Calculated properties

Crystal  Space group  System  Method  Result
PtMgO3  R3c  -  r2SCAN  unit-cell parameter a 5.150 Å; unit-cell edge length c 13.75 Å; volumetric mass density 8.437 g/cm3; average nearest-neighbor distance ⟨dNN⟩ 2.008 Å; minimum nearest-neighbour distance 2.002 Å
AlTa3B8  P6/mmm  -  r2SCAN  unit-cell parameter a 3.048 Å; unit-cell edge length c 13.43 Å
IrK4O4  C2/m  substitutional Cl on the O site, 1-in-16 replacement  HSE06  unit-cell parameter a 9.293 Å; b 6.401 Å; unit-cell edge length c 6.253 Å; mean dopant–nearest-neighbour distance 2.522 Å; relative change in mean atomic volume 2.548 %
Mg3Nb6O11  P-3m1  W substituting for Mg (6-fold site), 1 in 6  r2SCAN  unit-cell parameter a 6.096 Å; unit-cell edge length c 7.364 Å; average distance from the impurity site to the 6 nearest atoms 2.102 Å; relative change in mean atomic volume 0.168 %
NiCuIn4  P4/mmm  -  r2SCAN  unit-cell parameter a 4.389 Å; unit-cell edge length c 6.249 Å; volumetric mass density 8.020 g/cm3; average nearest-neighbor distance ⟨dNN⟩ 2.678 Å; minimum nearest-neighbour distance 2.670 Å
Zr2PtPdCu2In2  P-4m2  -  r2SCAN  unit-cell parameter a 4.595 Å; unit-cell edge length c 6.510 Å
BiSnAg  F-43m  -  r2SCAN  unit-cell parameter a 6.904 Å
PbB4O7  Pmn2_1  substitutional P on the O site (site 1 of 4), 1-in-28 replacement  HSE06  unit-cell parameter a 11.27 Å; b 4.485 Å; unit-cell edge length c 4.238 Å; average distance from the impurity site to the 2 nearest atoms 1.927 Å; relative change in mean atomic volume 4.247 %